Calculated properties

At the DFT-PBEsol level, the (010) surface of Y4ZnGa3 (Imm2) (10.7 Å film) shows a specific surface energy of 1.4 J/m². According to hybrid DFT (HSE06), Ag2B2SSe3(100) surface (#5) (13.5 Å thick film) has a specific surface energy of 0.4 J/m².